Calculated properties

the study of adsorption in BEEF-vdW (on RPBE's structures) run on YNi₄Si(110) slab (space group Cmmm) finished: BEEF-vdW error estimate for E_ads(O) = 0.34 eV, BEEF-vdW error estimate for E_ads(C) = 0.33 eV, BEEF-vdW error estimate for the adsorption energy of carbon relative to that of oxygen = 0.55 eV